{"formula": "InGaSe2", "sg": "C2/m", "case": "sheet, 3 layers", "xc": "HSE06@PBE", "calculated band gap Eg [eV]": 1.57}
{"formula": "InGa5Te6", "sg": "Cm", "case": "isolated sheet, 1 ML", "xc": "PBEsol+D3(BJ)", "E_vac − E_CBM [eV]": 3.62}
{"formula": "TiTaMo6", "sg": "P4/mmm", "case": "Ti-site Mg (Mg_Ti), 1 of 4 replaced", "xc": "PBE", "substitutional energy [eV]": 2.20}
{"formula": "Pt2Mo-type VNi2", "case": "(001) surface, t_film = 3.8 Å", "xc": "r2SCAN+rVV10", "WF [eV]": 5.04}